Calculations on 4H-SiC (P63mc) with Bi on 1.56% of the C sites (7.6×10²⁰ cm⁻³) (periodic array of neutral dopants, site beside 4 Si (hexagonal), at the undoped r2SCAN lattice, site symmetry 3m, no spin-orbit coupling) with DFT (r2SCAN) (remark: the same calculation in HSE06 missed its lab check; another form is close in energy, and other methods may prefer it) yield an optical effective mass of the electrons of 0.444 m_e and a unscreened plasma energy of 1.53 eV.
Calculations on La on Hf's site next to Ta on Hf's site in HfZrO4 (Pc) (polar orthorhombic phase, Hf and Zr in alternate (001) planes, charge +1, spin 1/2, about C1 symmetry, nucleus: Hf with 7 O at 2.03 to 2.26 Å, 2.1 Å from the atom with the most spin) with hybrid DFT (HSE06) (remark: a lower, rearranged state exists; the isotropic part lacks core polarization) yield a principal ¹⁷⁷Hf hyperfine value (smallest in size) of -23.8 MHz, a principal ¹⁷⁷Hf hyperfine value (middle in size) of -25.5 MHz and a principal ¹⁷⁷Hf hyperfine value (largest in size) of -27.4 MHz.
With PBEsol on r²SCAN geometries, we obtain for dissolved Sc in Ta4N5 (I4/m) (rich limits set by the pure elements or spontaneous vacancies, ignoring other compounds) (remark: not checked against measurements; this route is in doubt) an equilibrium activation energy of diffusion as an interstitial, from its most stable site (Ta-rich) of 5.64 eV and an equilibrium activation energy of diffusion as an interstitial, from its most stable site (N-rich) of 8.15 eV.
With PBEsol ΔSCF on r²SCAN+rVV10 geometries, we obtain for a C atom (bonded to 2 F, and to 2 Al of the surface) of intact adsorbed CF2 on pristine aluminum (111) substrate (coverage 0.91 per nm²) (remark: its lab check passed, but had no case like this; at best metastable, as a reacted form is lower) a core-level C 1s binding energy (from the Fermi level, calibrated to one measured line) of 286.27 eV.